1. amorphous InGaZnO4 quenched at 270 K/ps, H atom (neighbours Zn at 1.65 Å (which has 3 O), Ga at 1.70 Å (4 O); nearest O at 2.43 and 2.44 Å) at an O vacancy holding one H (charge 0; as H on metal; the missing O was bonded to 1 In, 1 Ga and 1 Zn; nearest metals Zn at 1.4 Å, Ga at 2.0 Å, In at 3.0 Å, In at 3.2 Å and Ga at 3.3 Å): LAK on r2SCAN geometries (remark: not checked against measurements; a learned potential made the glass; it may ionize in a larger cell; this form is never the stable one in HSE06) one-third of the trace of the ¹H hyperfine tensor 11.9 MHz, principal value of A(¹H) with the smallest magnitude 10.5 MHz, principal value of A(¹H) with the second-largest magnitude 11.3 MHz, largest-magnitude principal value of the ¹H hyperfine tensor 13.7 MHz
2. a-Ga-Zn-O (cation ratio Ga:Zn = 2:1), H atom (neighbours Ga at 1.54 Å (which has 3 O); nearest O at 2.74 and 2.80 Å) at an O vacancy holding one H (charge 0; as H on metal; the missing O was bonded to 2 Ga and 1 Zn; nearest metals Ga at 1.8 Å, Ga at 2.1 Å, Zn at 2.4 Å, Ga at 3.6 Å and Ga at 3.6 Å): HSE06 on r2SCAN geometries (remark: not checked against measurements; a learned potential made the glass; it may ionize in a larger cell; this form is never the stable one in HSE06) one-third of the trace of the ¹H hyperfine tensor 39.3 MHz, principal value of A(¹H) with the smallest magnitude 33.6 MHz, principal value of A(¹H) with the second-largest magnitude 35.1 MHz, largest-magnitude principal value of the ¹H hyperfine tensor 49.3 MHz